Computed values

Task: estimate the r2SCAN+rVV10 result for TMI on a clean Al(111) surface (coverage 0.91 per nm², reacted: split into InC2H6 (on Al) and CH3 (on Al), 1 In-C bond opened) (remark: this method missed its lab check; other products may be lower).
Answer: adsorption energy of the reacted state relative to the gas-phase molecule (negative if exothermic) -1.15 eV

Task: estimate the rev-vdW-DF2//r2SCAN+rVV10 result for the reaction O-H* + Ti(OiPr)4 → O-Ti(OiPr)3* + iPrOH (first ligand exchange) on amorphous Ta2O5 with 4.7 OH per nm² (1.27 nm² cell) (remark: r2SCAN+rVV10 missed its lab check on barriers; one patch of a glass that a learned potential made).
Answer: energy barrier measured from the adsorbed state 0.63 eV, saddle-point energy relative to the separated reactants -1.32 eV, reverse activation energy from the adsorbed products 0.40 eV and energetic span δE, max(Ej − Ei) with state j after state i, desorption included 1.05 eV

Q: What does CCSD(T)//ωB97X-D3(BJ) give for dissociative electron capture by AsH2(NCO) in the gas phase giving AsH2 + NCO⁻ (remark: not checked against measurements)?
A: The thermochemical reaction threshold ΔE(0 K) is -0.41 eV.

Q: What does ωB97M-V//ωB97X-D3(BJ) give for the gas-phase ion-pair formation e⁻ + InMe2(OSiH3) → InMe2⁺ + SiH3O⁻ + e⁻ (remark: not checked against measurements)?
A: The thermochemical reaction threshold ΔE(0 K) is 6.93 eV.

Q: What does transition-state theory on HSE06-D3(BJ)//r2SCAN+rVV10 give for the reaction [CH3O3S]* + Ru(EtCp)2 → EtCp* + [CH3O3S]Ru(EtCp) (Ru(EtCp)2 = bis(ethylcyclopentadienyl)ruthenium) at a full inhibitor layer of methanesulfonic acid (bound by MeSO3H + NH2* → CH3SO3* + NH3; 3.4 per nm²) on a-Si3N4 with an areal density of 4.3 per nm² for NH2 and 4.3 per nm² for NH (1.16 nm² slab cell, gas phase at 10 Pa) (remark: not checked against measurements; from a constrained structure, not a true saddle; its edge-sharing tetrahedra may be unusually reactive; one patch of a glass that a learned potential made; the slab has a lower form; with estimated vibrations)?
A: The base-10 logarithm of the unimolecular rate constant from the adsorbed state in s⁻¹ at 250 °C is -45.2.

Q: What does r2SCAN give for a defect pair of a Sc-for-Si substitution and a C self-interstitial in 4H-silicon carbide (4H polytype, charge -2, Cs symmetry, local vibrational mode: the 2nd highest of 3, mainly a stretch of Si-C)?
A: The mode kinetic energy fraction on the defect C is 0.38, the fraction of the mode's kinetic energy on one C atom 1.38 Å from the defect C atom is 0.38, the mode KE fraction on one nearby Si is 0.09, the fraction of the mode's kinetic energy on a Si atom 1.73 Å from the defect's C atom is 0.09 and the vibration angle of the defect's C atom with respect to the c-axis is 60 degrees.

Q: What does r2SCAN+rVV10 give for tetragonal P42/nmc ZrO2 with Sr substituting 6.25% of the cation sites and charge-compensating vacancies on 3.12% of the O sites (epitaxially strained to the (111) plane of the polar phase at 0% biaxial strain, in its own lowest-energy orientation, single Zr30Sr2O62 SQS)?
A: The effective coordination number of strontium is 7.8, the mean bond length at Sr sites is 2.464 Å, the effective coordination number of zirconium is 6.6, the mean bond length at Zr sites is 2.153 Å, the effective coordination number of oxygen is 3.4 and the mean bond length at O sites is 2.163 Å.

Q: What does optB88-vdW//rev-vdW-DF2 give for Mo(CO)6 adsorbed on Mo(110) already carrying 9.1 O adatoms per square nanometre (simulation cell of 1.75 nm² in the surface plane) (remark: the same calculation in rev-vdW-DF2 missed its lab check on clean surfaces)?
A: The binding energy to the surface (negative if bound) is -3.01 eV and the shift in adsorption energy vs. the clean surface (positive if weaker) is 1.40 eV.

Task: estimate the binary-encounter-Bethe (BEB) theory on Hartree-Fock orbitals with an ωB97M-V threshold result for gaseous MnO2 (name: manganese dioxide) (remark: not checked against measurements; its ionization threshold is unsure; Hartree-Fock's electronic state may differ from DFT's).
Answer: total electron-impact ionization cross section Q_ion(100 eV) 5.34 Å², total electron-impact ionization cross section Q_ion(200 eV) 4.88 Å², total electron-impact ionization cross section Q_ion(500 eV) 3.25 Å² and total electron-impact ionization cross section Q_ion(1000 eV) 2.08 Å²

Task: estimate the LAK on r2SCAN geometries result for a Ga atom (bonded to 4 O at 1.78 to 1.88 Å) in amorphous InGaZnO4 of low density (5.53 g/cm³) (defect-free, quenched sample 3) (remark: such values missed their lab check; a learned potential made the glass; the sign means little, as η is near 1).
Answer: quadrupole interaction constant C_Q of the ⁷¹Ga nucleus 23.3 MHz

Task: estimate the r2SCAN-D4//ωB97X-D3(BJ) result for the gas-phase reaction Zr(N(CH3)2)4 + cyclo[OSiH2OSiH2] → Zr(OSiH2OSiH2N(CH3)2)(N(CH3)2)3 (second reactant: a molecular model of a siloxane ring of two Si; surface modeled: silica) (remark: not checked against measurements; the new group bends back onto the metal, which a surface may not allow).
Answer: heat of reaction ΔH at 298 K -193.9 kJ/mol

Task: estimate the r2SCAN result for Si at the Σ13 (31-40)[0001] symmetric tilt grain boundary in hcp Ru (one solute atom per 0.83 nm²) (remark: not checked against measurements; the host has moments that may be an artifact).
Answer: ΔE_seg,FS from substitutional bulk Ru, solute in as-cleaved position, negative if bound -1.66 eV

Q: What does HSE06-D3(BJ)//r2SCAN+rVV10 give for the reaction O-[C6H12BO2]* + MoO2Cl2 → O-MoOCl2(O[C6H12BO2])* at a full inhibitor layer of pinacolborane (bound by HBpin + H* → BC6H12O2* + H2; 2.8 per nm²) on amorphous SiO2 surface with an OH density of 4.1 nm⁻² (lateral cell area: 1.45 nm²) (remark: not checked against measurements; one patch of a glass that a learned potential made; the reference layer relaxed to a lower form; the slab has a lower form)?
A: The reaction energy from the separated reactants to the adsorbed products is -0.17 eV.

Q: What does scalar-relativistic r2SCAN give for an isolated pair of neutral Si and Au atoms (lowest electronic state found)?
A: The highest occupied molecular orbital energy at a separation of 0.25 Å is -4.12 eV, the highest occupied molecular orbital energy at a separation of 0.3 Å is -5.13 eV, the highest occupied molecular orbital energy at a separation of 0.35 Å is -5.36 eV, the highest occupied molecular orbital energy at a separation of 0.4 Å is -5.53 eV, the highest occupied molecular orbital energy at a separation of 0.45 Å is -5.91 eV and the highest occupied molecular orbital energy at a separation of 0.5 Å is -6.49 eV.

Task: estimate the B3LYP-D4/C-PCM result for the first intermediate in the aqueous cleavage of the Si-N bond of Si(NH2)2F-NH2 (a cluster model of silicon nitride) by HF with H3O⁺ (3 further explicit waters, etchant at 1 mol/L, its parts already together, associative path; at this point: adduct).
Answer: Si-N bond distance (bond to the leaving group) 1.709 Å

Q: What does PBE0-D3(BJ)//ωB97X-D3(BJ) give for the gas-phase dissociative electron attachment e⁻ + SiH2Cl → SiH2⁻ + Cl (remark: not checked against measurements)?
A: The thermochemical reaction threshold ΔE(0 K) is 2.64 eV.

Q: What does ωB97M-V//ωB97X-D3(BJ) give for gaseous Rh(CO)3(NO) (name: tricarbonyl(nitrosyl)rhodium)?
A: The root-mean-square radius of the orbital emptied on vertical ionisation is 1.8 Å.

Q: What does r2SCAN give for an In atom (bonded to 6 O; 3.44 Å from the defect) at an O vacancy holding two H (charge 0; as two H on metals; the missing O was bonded to 2 In, 1 Ga and 1 Zn; nearest metals In at 1.8 Å, Ga at 2.1 Å, Zn at 2.4 Å, In at 2.4 Å and In at 3.4 Å) in amorphous indium gallium zinc oxide with an atomic ratio of In:Ga:Zn = 2:3:1 (remark: such values missed their lab check, which had only other elements; a learned potential made the glass)?
A: The ¹¹⁵In quadrupolar coupling constant C_Q is 138 MHz and the EFG asymmetry parameter η is 0.27.

Task: estimate the B2GP-PLYP-D3(BJ)//ωB97X-D3(BJ) result for H atom elimination from SeHI upon gas-phase electron capture to leave the SeI⁻ anion (remark: not checked against measurements).
Answer: thermochemical reaction threshold ΔE(0 K) 0.45 eV

Q: What does r2SCAN+rVV10 give for a free-standing (100)-oriented anatase TiO2 film (I41/amd, 8 cation layers thick) (in-plane lattice: relaxed, reference area: as cut, surfaces: bare) (remark: not checked against measurements)?
A: The layer-averaged bond length for cation layer 1 (layer 1 outermost, both faces averaged) is 1.878 Å, the layer-averaged bond length for cation layer 2 (layer 1 outermost, both faces averaged) is 1.945 Å, the layer-averaged bond length for cation layer 3 (layer 1 outermost, both faces averaged) is 1.932 Å and the layer-averaged bond length for cation layer 4 (layer 1 outermost, both faces averaged) is 1.942 Å.

Q: What does ωB97X-D3(BJ) give for the gas-phase abstraction Cu(iPr-amd) + OH → Cu(CH3CH(CH3)NC(CH2)NCH(CH3)CH3) + H2O (iPr-amd: N,N'-diisopropylacetamidinate)?
A: The length of the reacting C–H bond in the first reactant is 1.10 Å, the BO_Mayer(C–H) of the reacting bond in reactant 1 is 0.94, the Hirshfeld charge q_Cu in reactant 1 is 0.36 e and the Hirshfeld charge q(C) at the first reactant's reaction site is -0.11 e.

Q: What does r2SCAN+rVV10 give for HfBr4 on the bare Ta-terminated θ-TaN(0001) surface (non-dissociative adsorption, θ = 1.12 nm⁻²) (remark: partly dissociated, with a bond stretched by over 18%; the surface is metastable, as it has a lower form; at best metastable, as a reacted form is lower in r2SCAN+rVV10)?
A: The deformation energy of the surface is 0.32 eV, the deformation energy of the adsorbate is 4.95 eV, the interaction energy between the deformed adsorbate and the deformed surface is -9.70 eV, the nonlocal dispersion contribution to the adsorption energy is -0.99 eV, the adsorption-induced change in zero-point energy is 0.02 eV and the maximum harmonic frequency of the adsorbate is 219 1/cm.

Q: What does harmonic transition-state theory on r2SCAN+rVV10//rev-vdW-DF2 give for SiClF2(ads) → SiClF(ads) + F(ads) on CoSi(100) with mixed Co/Si termination (remark: the same calculation in rev-vdW-DF2 missed its lab check on barriers; no saddle was found on the path; the slab's lower magnetic state isn't used)?
A: The lg(k_fwd/s⁻¹) at 200 °C is 8.1, the lg(k_fwd/s⁻¹) at 300 °C is 9.0 and the lg(k_fwd/s⁻¹) at 400 °C is 9.7.

Q: What does r2SCAN+rVV10 give for Mg and Hf co-doped wurtzite Al0.75Sc0.25N (4.17% and 4.17% of cation sites, respectively) (unstressed, disorder represented by a single Al32Sc12Hf2Mg2N48 quasirandom cell)?
A: The mean Bader charge on Al atoms is 2.49 e, the mean Bader charge on Hf atoms is 2.32 e, the mean Bader charge on Sc atoms is 1.89 e, the mean Bader charge on Mg atoms is 1.69 e and the mean Bader charge on N atoms is -2.30 e.

Q: What does HSE06 on r2SCAN geometries give for SiGe:Sb (F-43m, N_Sb = 3.7×10²⁰ cm⁻³, 1.56% of Ge sites) (atomically ordered alloy, neutral dopants on a regular lattice, r2SCAN cell of the dopant-free crystal, SOC off) (remark: not checked against measurements)?
A: The ratio of doped to pristine band group velocity at the Fermi level, with supercell folding corrected for is 1, the spectral weight of the unfolded band at the Fermi surface is 96 %, the fraction of the band's weight on antimony at the Fermi surface is 3.3 % and the band weight on replaced host atom (undoped, at FS) is 0.8 %.

Task: estimate the a collision-limit estimate on ωB97M-V//PBE0-D3(BJ) result for the gas-phase reaction BCl3(NH3) → BCl3 + NH3 (remark: not checked against measurements).
Answer: log10 of the upper limit to the high-pressure-limit rate constant (s⁻¹) at 200 °C 6.8, log10 of the upper limit to the high-pressure-limit rate constant (s⁻¹) at 300 °C 8.7 and log10 of the upper limit to the high-pressure-limit rate constant (s⁻¹) at 400 °C 10.0

Task: estimate the PW6B95-D3(BJ)//ωB97X-D3(BJ) result for the pre-reaction complex of the gas-phase insertion CuCl + SiH2 → Cu(SiH2Cl) (singlet state) (remark: not checked against measurements).
Answer: enthalpy at 298 K with respect to the infinitely separated reactants -186.1 kJ/mol

Q: What does transition-state theory on rev-vdW-DF2//r2SCAN+rVV10 (no better than guessing on published processes) give for the initial uptake of bis(cyclopentadienyl)ruthenium after the inhibitor aniline (100 Pa; a layer with a one-molecule gap in each cell wherever it stays) on bare Ru(0001) versus amorphous SiO2 with 4.1 OH per nm² (precursor at 10 Pa) (remark: this method missed its lab check on sticking probabilities; first steps on ideal surfaces, not a film's selectivity; one patch of a glass that a learned potential made; the slab has a lower form; this approach missed its lab check on selectivity; uptake on Ru(0001) may be too high)?
A: The log10 of the Ru(0001)/SiO2 uptake rate ratio at 150 °C is 18.1, the log10 of the Ru(0001)/SiO2 uptake rate ratio at 250 °C is 14.6 and the log10 of the Ru(0001)/SiO2 uptake rate ratio at 350 °C is 12.2.

Task: estimate the ωB97M-V//r2SCAN+rVV10 result for NH3 adsorbed on GaN(10-10) whose surface Ga and N atoms each bind a single F and a single H, respectively (non-dissociative adsorption, θ = 1.01 nm⁻²) (remark: not checked against measurements).
Answer: ΔE_ads (negative means binding) -0.67 eV

Q: What does rev-vdW-DF2//r2SCAN+rVV10 give for the reaction Ru(tmm)(CO)3 → Ru(tmm)(CO)2* + CO* (Ru(tmm)(CO)3 = tricarbonyl(trimethylenemethane)ruthenium) at a full inhibitor layer of pyridine (bound by pyridine → C5H4N* + ½ H2; 4.5 per nm²) on pristine (100) surface of TiN (lateral cell area: 1.78 nm²) (remark: not checked against measurements; an unconfirmed saddle; its electronic state is in doubt; the top may be a constrained point on the way into the layer)?
A: The ETS − E(separated reactants) is 1.47 eV, the reaction barrier from the adsorbed state is 1.80 eV and the inhibitor-induced shift in transition-state energy (inhibited minus uninhibited surface, each at its best site) is 1.77 eV.

Task: estimate the G0W0@r2SCAN + r2SCAN relaxation energies result for Mg at an interstitial site in cubic scandium oxide (Ia-3) (remark: a lower state may be missing; the carriers may be the host's own; the host's gap may be too narrow; the carriers probably lie mostly on the host's atoms; not converged with the cell's size; not checked against measurements).
Answer: ε(2+/+) − Ev 5.33 eV

Task: estimate the ωB97M-V/C-PCM//B3LYP-D4 result for the reaction HF + GeHF2(GeH3) → GeHF3 + GeH4 in aqueous solution (purely implicit solvation in pure water, undissociated molecules at 1 M) (remark: checked against only a few measurements).
Answer: reaction free energy at 25 °C -27.5 kJ/mol